Simulation summary

[r²SCAN] Ca₂CuF₈ [C2/m], (010) biaxial strain, ε_∥ = +3%, ε_⊥ = 0 (remark: doubtful): minimum distance from Ca to its nearest neighbors = 2.265 Å
[GGA-PBEsol] BaCa3Ge4O12 [Pm]: minimum distance from Ca to its nearest neighbors = 2.349 Å, first-shell Ca bond distance (max.) = 2.625 Å